DFT results

The initial uptake of (cyclopentadienyl)tris(dimethylamido)hafnium after the inhibitor butylphosphonic acid (100 Pa; a full layer wherever it stays) on clean Cu(111) compared with amorphous HfO<sub>2</sub> with an OH density of 6.7 nm⁻² (precursor pressure of 10 Pa) was studied in transition-state theory on r2SCAN+rVV10 (no better than guessing on published processes) (remark: this method missed its lab check on sticking probabilities; first steps on ideal surfaces, not a film's selectivity; one patch of a glass that a learned potential made; the limits are for a further step that takes 1 s or no time; this approach missed its lab check on selectivity; uptake on Cu(111) is rough; uptake on HfO2 is rough), where its lower bound on log10(r<sub>uptake</sub> on Cu(111) / r<sub>uptake</sub> on HfO<sub>2</sub>) at 150 °C equals -45.8, its lower bound on log10(r<sub>uptake</sub> on Cu(111) / r<sub>uptake</sub> on HfO<sub>2</sub>) at 250 °C equals -36.5, its lower bound on log10(r<sub>uptake</sub> on Cu(111) / r<sub>uptake</sub> on HfO<sub>2</sub>) at 350 °C equals -29.9, its log10(uptake rate on Cu(111) / uptake rate on HfO<sub>2</sub>) at 150 °C, upper limit equals -12.3, its log10(uptake rate on Cu(111) / uptake rate on HfO<sub>2</sub>) at 250 °C, upper limit equals -9.1 and its log10(uptake rate on Cu(111) / uptake rate on HfO<sub>2</sub>) at 350 °C, upper limit equals -6.9.